- InGaZnO4 in the amorphous state, Ga atom (bonded to 4 O; 2.63 Å from the defect) at an O vacancy (charge +2; the missing O was bonded to 2 Ga and 1 Zn; nearest metals Ga at 2.1 Å, Zn at 2.2 Å, Ga at 2.6 Å, Zn at 3.0 Å and In at 3.2 Å): DFT (r2SCAN) (remark: not checked against measurements; a learned potential made the glass; without the cell's charged background, about 0.2 eV higher per unit of positive charge; with the core hole its sign may differ) initial-state Ga 1s binding-energy shift (relative to its element's mean in the defect-free film) 0.58 eV, initial-state Ga 1s binding-energy shift (relative to the same atom without the defect) 0.61 eV
- C on Si's site near the interface of nitrided SiO2 on 4H-SiC(11-20), 3.7 Å inside the 4H-SiC as measured from interface 2, site with 4 bonds to C: hybrid DFT (HSE06) (remark: one site in one model; this method missed its lab check) effective correlation energy U (charge 0) 3.40 eV, effective correlation energy U (charge -1) 0.06 eV
- CoCp(CO)2 adsorbed on amorphous HfO2 with 6.7 OH per nm², intact molecule, surface coverage 0.84 nm^-2: r²SCAN+rVV10 (remark: one small patch, and a learned potential made the glass) net Bader charge on the adsorbate -0.01 e, vacuum level shift on adsorption -0.36 eV
- formation of HfN* and Cl* from adsorbed HfNCl on (100)-oriented HfN with Hf/N surface termination: r²SCAN+rVV10//rev-vdW-DF2 (remark: this method puts whole depositions too far uphill; the program warned about an electronic state) reaction energy (each species adsorbed separately) 0.43 eV
- AlN, complex formed by a boron-for-aluminum substitution and a nitrogen interstitial, charge state -1: DFT (r2SCAN) Bader charge of Al (mean over 2 atoms 3.1 Å from the defect's centre) 2.40 e, Bader charge of Al (one atom 3.2 Å from the defect's centre) 2.40 e, Bader charge of N (mean over 2 atoms 3.2 Å from the defect's centre) -2.39 e, Bader charge of Al (mean over 2 atoms 3.6 Å from the defect's centre) 2.39 e, Bader charge of N (mean over 2 atoms 4.4 Å from the defect's centre) -2.40 e
- gas-phase reaction Ti(NMe2)2(OiPr)2 → Ti(NMe2)2(OiPr) + OiPr: PBE0-D3(BJ) Ti-O distance to the leaving ligand in the reactant 1.805 Å, total Wiberg-Mayer bond order to the leaving ligand 0.93, relaxed force constant of the bond that breaks 317 N/m, Bader charge on the leaving ligand in the reactant -0.60 e, electronic dissociation energy to unrelaxed fragments 469 kJ/mol
- zinc-blende SiC, platinum-for-silicon substitution, charge state +2: HSE06 (partly with r²SCAN force constants) + T-matrix (remark: not checked against measurements; the defect's scattering is probably a little low; a weak resonance can come from the cell's size; from a small supercell, whose images affect the defect strongly) resonant phonon-scattering frequency 3.4 THz
- clean silver (111) surface, ordered monolayer of the carboxylic acid C9H18O2 (R-COOH → RCOO* + ½ H2, R = octyl), molecules packed at 3.97 per nm², 2 to a cell: rev-vdW-DF2 number of gauche bonds in the tails 0 per cell, mean number of bonds to the surface 3 per molecule, mean bond length from the molecule's O to the surface's Ag 2.38 Å
- otherwise H-terminated Si(001)-(2×1) with nonrebonded SB steps, reaction GeH4(g) → GeH3* + H* (dissociative adsorption) at two neighbouring atoms of a step's edge (bare Si and bare Si), surface cell area 4.73 nm²: transition-state theory on rev-vdW-DF2//r²SCAN+rVV10 (remark: r2SCAN+rVV10 missed its lab check on barriers; a spin crossing wasn't calculated) log10 of the rate of crossing the barrier in s⁻¹ (from the gas at 1 Torr, per free site, 400 °C) 4.4, log10 of the rate of crossing the barrier in s⁻¹ (from the gas at 1 Torr, per free site, 600 °C) 4.0, log10 of the rate of crossing the barrier in s⁻¹ (from the gas at 1 Torr, per free site, 800 °C) 3.9, log10 of the rate of crossing the barrier in s⁻¹ (from the gas at 1 Torr, per free site, 1000 °C) 3.8
- Ru2Al3 in I4/mmm, fluorine trapped by the ruthenium vacancy: DFT (r2SCAN) (remark: not checked against measurements) log10 of the vacancies per host atom needed to trap half of the F (100 °C) -42.6, log10 of the vacancies per host atom needed to trap half of the F (400 °C) -23.6, log10 of the vacancies per host atom needed to trap half of the F (800 °C) -14.8
- HfZrO4 in P-1, chromium-for-hafnium substitution, ordered alloy: DD-RSH-CAM (remark: less sure for a partly filled d or f shell; this method missed its lab check) transition level above valence band (-1/-2) 4.97 eV, transition level below conduction band (-1/-2) 1.55 eV
- methyl-terminated OSG (SiCOH) with Me/Si ≈ 0.33 (Si30C10O55H30 cell), reaction Si-CH3 + HCl → Si-Cl + CH4 of one molecule with one Si-CH3 bond, activated complex formed at one 1.83 Å bond taken as typical, where the attacked silicon bonds to 3 O and 1 C and the departing carbon to 3 H and 1 Si, making angles of 110°, 110° and 112° with the bond: r²SCAN+rVV10 (remark: the glass is a bond-switching model) imaginary wavenumber with the rest of the glass held still 373 cm-1, distance from the attacked Si to the leaving C 2.16 Å, distance from the attacked Si to the molecule's Cl 2.70 Å, distance from the molecule's Cl to the transferred H 1.77 Å, distance from the leaving C to the transferred H 1.24 Å
- gas-phase dissociation MoO2Cl(OMe) → MoOCl(OMe) + O: PBE0-D3(BJ)//ωB97X-D3(BJ) (remark: not checked against measurements) bond dissociation energy at 0 K 6.12 eV
- pristine (001) facet of C54-type TiSi2, surface Ti atom (bonded to 8 Si, and to F of the adsorbate; 0.2 Å above the adsorbate-free surface's top heavy atom) beside reacted octafluorocyclobutane (split into F (on Ti), C4F5 (on Ti) and 2 × F (on Si and Ti)), adsorption density 0.64 nm⁻²: RPBE ΔSCF on r²SCAN+rVV10 geometries (remark: its lab check passed, but had no case like this; the thin slab distorts; the surface is metastable, as it has a lower form; its calibration, in a metal, may not carry over; other products may be lower) core-level Ti 2p3/2 binding energy (from the Fermi level, calibrated to one measured line) 454.41 eV
- Co(0001) with adsorbed BF3 and no other surface species or termination layer, intact molecule, surface coverage 1.19 nm^-2: r²SCAN+rVV10 net Bader charge on the adsorbate -0.09 e, work function change on adsorption -0.10 eV, magnitude of the adsorbate's Hirshfeld spin moment 0.05 μB
- second intermediate in the aqueous cleavage of the Si-O bond of SiF3-OSi(OH)3 (a cluster model of SiO2) by HF with HCl, 3 further explicit waters, etchant at 1 mol/L, its parts already together, associative path; at this point: adduct: B3LYP-D4/C-PCM Si-O distance (bond to the leaving group) 1.750 Å